First-principles data

* Ti₆CN₂ (space group P4₂/mnm), Pb as a dilute alloying solute: r²SCAN ΔH_sol(Pb) 4.90 eV, Pb dissolution enthalpy under solute-saturated conditions 5.42 eV, lattice volume change per dissolved lead atom 9.5 Å^3